Simulation summary

Crystal  Space group  Case  Method  Remark  Quadrupole coupling eQVzz/h of ²⁷Al [MHz]  Field-gradient asymmetry η  Net spin on the atom (in its Voronoi cell) [electrons]  Net s spin on the atom (in its PAW sphere) [electrons]  Net p spin on the atom (in its PAW sphere) [electrons]  Net d spin on the atom (in its PAW sphere) [electrons]
alpha-Al₂O₃  R3̄c, No. 167  hydrogen interstitial adjacent to substitutional zirconium on the aluminum site, charge +1, spin 1/2, about C1 symmetry, nucleus: Al with 6 O at 1.83 to 2.04 Å, 3.36 Å from the atom with the most spin  HSE06 hybrid DFT  this charge is never the stable one  3.47  0.39  0.005  0.001  0.002  0.001